DFT results

PbSi9 (space group I-4, no. 82) by GFN1-xTB (tight binding) (remark: doubtful: the gap is so narrow that the bands may be inverted) -> hole effective mass mh* harmonically averaged over directions 0.289 m_e
GeS, 2D sheet by r²SCAN -> hole effective mass mh* harmonically averaged over directions 0.635 m_e
PbSrTiZrO6 (space group F-43m, no. 216) by r²SCAN (remark: doubtful) -> hole effective mass mh* harmonically averaged over directions 1.457 m_e
KCO2 (space group Pbam, no. 55) by GGA-PBE (remark: doubtful) -> hole effective mass mh* harmonically averaged over directions 2.979 m_e